First-principles data

r2SCAN predicts that NbO4Ru [Cmmm, No. 65] has a ⟨ε2^inter⟩ (λ = 800–2500 nm) of 5.4, a spectrally averaged (700–1350 nm) volume-normalised absorption of a small nanosphere in water of 12.1 μm² per μm³ and a spectrally averaged (400–700 nm) volume-normalised absorption of a small nanosphere in water of 13.3 μm² per μm³.

r2SCAN predicts that Cu5Pt7 [Pmm2, No. 25] has a ⟨ε2^inter⟩ (λ = 800–2500 nm) of 59.9, a spectrally averaged (700–1350 nm) volume-normalised absorption of a small nanosphere in water of 2.7 μm² per μm³ and a spectrally averaged (400–700 nm) volume-normalised absorption of a small nanosphere in water of 16.3 μm² per μm³.

r2SCAN predicts that S8Zr21 [I4/m, No. 87] has a ⟨ε2^inter⟩ (λ = 800–2500 nm) of 41.4, a spectrally averaged (700–1350 nm) volume-normalised absorption of a small nanosphere in water of 5.1 μm² per μm³ and a spectrally averaged (400–700 nm) volume-normalised absorption of a small nanosphere in water of 15.7 μm² per μm³.

r2SCAN predicts that Ni2SiTm6 [Immm, No. 71] has a ⟨ε2^inter⟩ (λ = 800–2500 nm) of 39.6, a spectrally averaged (700–1350 nm) volume-normalised absorption of a small nanosphere in water of 5.7 μm² per μm³ and a spectrally averaged (400–700 nm) volume-normalised absorption of a small nanosphere in water of 16.6 μm² per μm³.

r2SCAN predicts that O13Sr5Ti5 [P-1, No. 2] has a ⟨ε2^inter⟩ (λ = 800–2500 nm) of 6.1, a spectrally averaged (700–1350 nm) volume-normalised absorption of a small nanosphere in water of 14.7 μm² per μm³ and a spectrally averaged (400–700 nm) volume-normalised absorption of a small nanosphere in water of 8.4 μm² per μm³.

r2SCAN gives CrHf5Sb2 [I4/mcm, No. 140] a ⟨ε2^inter⟩ (λ = 800–2500 nm) of 35.9, a spectrally averaged (700–1350 nm) volume-normalised absorption of a small nanosphere in water of 5.033 μm² per μm³ and a spectrally averaged (400–700 nm) volume-normalised absorption of a small nanosphere in water of 14.2 μm² per μm³.

r2SCAN gives CoFeSm [Imma, No. 74] a ⟨ε2^inter⟩ (λ = 800–2500 nm) of 39.5, a spectrally averaged (700–1350 nm) volume-normalised absorption of a small nanosphere in water of 4.1 μm² per μm³ and a spectrally averaged (400–700 nm) volume-normalised absorption of a small nanosphere in water of 12.5 μm² per μm³.

r2SCAN gives Ti5Os [Cmmm] a ⟨ε2^inter⟩ (λ = 800–2500 nm) of 33.5, a spectrally averaged (700–1350 nm) volume-normalised absorption of a small nanosphere in water of 5.2 μm² per μm³ and a spectrally averaged (400–700 nm) volume-normalised absorption of a small nanosphere in water of 9.9 μm² per μm³.